Simulation summary

Crystal  Case  Method  Remark  Energy of the activated complex relative to the reactant in the gas phase [eV]
reaction Ru(C2H5)Cp(CO)2* → Ru(cyclo[CCHCHCHCH])(C2H5)(CO)2* + H* on Ru(10-15) precovered with 4.1 C2H5 per nm²  supercell area of 1.69 nm²  rev-vdW-DF2  this method missed its lab check on clean surfaces' barriers; the barrier may be far too high, as the path may not begin at the reactant's lowest pose; any barrier to entering the layer is left out  -1.37